First-principles data

Within r2SCAN ΔSCF on r2SCAN+rVV10 geometries, a surface Hf atom (bonded to 6 O, and to Cl of the adsorbate; 1.9 Å below the adsorbate-free surface's top heavy atom; one of 2 alike) beside the adsorbed product of the step O-MoCl4* + H2O → O-MoCl3(OH)* + HCl (earlier: MoCl5 binds at O-H and loses Cl as HCl) on hydroxylated monoclinic HfO2(-111), with 2.3 terminal OH and 2.3 bridging OH per nm² (coverage 0.76 per nm²) (remark: its lab check passed, but had no case like this; the product may have lower forms; less sure for a transition metal in a compound) is found to have a ΔE_B(Hf 4f7/2) relative to the substrate line of 0.10 eV, an initial-state contribution to the substrate-referenced hafnium 4f7/2 binding-energy shift of 0.08 eV and a Hf 4f7/2 XPS shift due to final-state effects, measured from the substrate's own peak of 0.02 eV.